substitutional Cl on the Al sublattice at the L12 Al3Sc Σ11[1-10](113) STGB, areal solute density 1/1.11 nm⁻² by r2SCAN (remark: not checked against measurements) -> ΔE_seg for the lowest-energy segregation site, bulk Al3Sc substitutional reference (negative = attractive) -1.53 eV